DFT results

We ran r2SCAN on Sr2HgP2 (I4/mmm) and found that its volume is 31 Å³ per atom.
We ran MS-PBEl on Zn2SiGeSb4 (I-4) and found that its volume is 28 Å³ per atom.
When francium rubidium hydride (Fr2RbH3) (I4/mmm, no. 139) (-2% biaxial strain in the (100) plane) is calculated with HSE06, the calculated band gap is 3.0 eV.
We ran SOGGA on SrCaCdAsP (Cmc2_1, no. 36) and found that its volume is 25 Å³ per atom.
We ran HSE06 on Sc6SbAs2Se3 (C2/m, no. 12) and found that its volume is 21 Å³ per atom.
We ran LDA (VWN) on cesium thallium indium iodide (Cs2TlInI4) (P2/m, no. 10) and found that its calculated band gap is 2.4 eV.
We ran HSE06+D3 on C3IN (P21/m) (remark: without LO-TO splitting) and found that its highest zone-center phonon frequency is 2377 cm⁻¹.
When calcium lanthanum tantalum selenide (Ca2LaTaSe6) (R-3, no. 148) is calculated with GAM (remark: doubtful), the mean electron effective mass is 0.68 electron masses.
We ran mTASK on ordered SrSe0.5S2.5 (P1, no. 1) and found that its calculated band gap is 1.9 eV.
When ruthenium aluminum silicide (Ru2AlSi) (Fm-3m, no. 225) (-0.5% uniaxial strain along [110]) is calculated with HSE06, the density of states within about 0.2 eV of the Fermi level is 0.216 states/eV per atom, the mean Fermi velocity is 10.48 10⁵ m/s, the energy relative to the unstrained cell is 0.273 meV/atom and the uniaxial stress, positive in tension is -1.540 GPa.
We ran EAM (force field) on Ta3WCo2 intermetallic (Fmm2, no. 42) (+1.5% biaxial strain in the (001) plane) (remark: without LO-TO splitting) and found that its highest zone-center phonon frequency is 300 cm⁻¹.
We ran HSE12s on tungsten aluminum carbide (W2AlC) (P6_3/mmc, no. 194) (-2.25% biaxial strain in the (10-10) plane) and found that its volume is 13 Å³ per atom.
When La4Zn4As3P (Imm2, no. 44) is calculated with LDA, the density of states within about 0.4 eV of the Fermi level is 0.410 states/eV per atom.
When cadmium mercury zinc telluride (Cd3HgZn2Te6) (P3m1, no. 156) (at 1 GPa) is calculated with HSE06, the change in volume is -2.256 %.
We ran HSE06+D3(BJ) on AuO2F6 (P-1) (at 2 GPa) and found that its net magnetic moment is 0.1 μB per atom.
We ran HSE06 on BaCa4Cd (P4/mmm) (-1.5% biaxial strain in the (001) plane) and found that its calculated band gap is 0.0 eV.
We ran SCAN on lithium tantalum osmium germanide (LiTaOsGe) (F-43m, no. 216) and found that its formation energy is -0.5 eV per atom.
We ran PET-OMat-S (machine-learned potential) on Ta7Mo intermetallic (Cmmm, no. 65) and found that its bulk modulus is 190 GPa.
We ran r2SCAN on ordered Cs0.2K0.8Cl (Immm, no. 71) and found that its density is 2.300 g/cm³, its mean distance to the nearest neighbour is 3.150 Å, its lattice constant a is 4.522 Å, its lattice constant b is 6.511 Å, its lattice constant c is 22.88 Å and its mean distance from the K site to its 6 nearest neighbours is 3.199 Å.
We ran HLE17 on beryllium zinc sulfide (BeZnS2) (Cm, no. 8) and found that its mean electron effective mass is 0.33 electron masses.
We ran AM05 on Mn9Co2Pt intermetallic (P-3m1, no. 164) and found that its density of states within about 0.4 eV of the Fermi level is 1.384 states/eV per atom.
We ran RPA@PBEsol on Ti2CO (P4/mmm, no. 123) (remark: doubtful: it includes the strain energy of another functional's geometry) and found that its formation energy is -1.8 eV per atom.
We ran PBEsol on BaCuSn intermetallic (P6_3/mmc, no. 194) and found that its formation energy is -0.4 eV per atom.
When SrPd2Ga (R-3m) is calculated with LDA, the calculated band gap is 0.0 eV.